Calculated properties

According to r2SCAN, the Pt-O pair (Pt on Ni's site and O off-centre on a vacant Ni site) in NiSi (space group Pnma) (MnP type structure, 96-site supercell, 3.40 Å apart, on lattice sites 4.18 Å apart, sharing 1 host neighbour, O beside 3 Si) has a change in relaxation volume upon pair formation of -0.4 Å³, a largest displacement among the host lattice atoms of 0.39 Å, a QTAIM atomic charge q(Pt) of -1.56 e, a nearest Pt–Si separation of 2.38 Å, a displacement of Pt from the ideal lattice site of 0.09 Å and a QTAIM atomic charge q(O) of -1.74 e.